Computed values

wurtzite GaN, H in an interstitial position next to a Ga vacancy (H_i–V_Ga), q = -2, point group Cs
functional: r2SCAN meta-GGA
length of the defect's H-N bond: 1.034 Å
H···N distance from the defect H atom to the nearest acceptor it points toward: 2.537 Å
net μ_spin: 0 Bohr magnetons

gaseous VOI3
functional: PBE0-D3(BJ)
μ: 1.04 D
HOMO level: -7.85 eV
calculated ε_LUMO − ε_HOMO: 3.63 eV
ZPVE: 16.0 kJ/mol
standard-state entropy at 298 K: 394 J/(mol K)
ω of the strongest IR band (harmonic): 1142 cm-1